r2SCAN run on Nb₂ReOs (Fm3̄m, No. 225) finished: shear elastic modulus = 119 GPa, elastic modulus = 314 GPa
r2SCAN run on Hf₄TiN₄ (I4/m, No. 87), neutral vacant N site (Va_{N}), N-rich limit finished: formation energy E_f = 3.80 eV
r2SCAN run on Sr4MoO6 (R-3c) finished: shear elastic modulus = 48 GPa, elastic modulus = 125 GPa
r2SCAN run on Cu₂HgGeTe₂S₂ (Fmm2, No. 42), (111)-oriented surface finished: surface energy = 0.29 J/m2
r2SCAN+rVV10 run on scheelite lithium yttrium tetrafluoride finished: ΔE_f = -4.09 eV atom⁻¹
r2SCAN+rVV10 run on Ag2CdSnS4 (I-42m) finished: area fraction of {001} facets in the Wulff shape = 29.3 %
r2SCAN run on TiTa₃Nb₃ (P2₁/m, No. 11) finished: shear elastic modulus = 41 GPa, elastic modulus = 114 GPa
r2SCAN run on Li₂Rh₃B₂ (Pbam, No. 55) finished: volumetric mass density = 7.43 g/cc, signed distance to the hull of all other phases (positive above) = -38 meV per atom, E_coh per atom = 5.08 eV atom⁻¹, density of states at the Fermi energy = 0.16 per eV per atom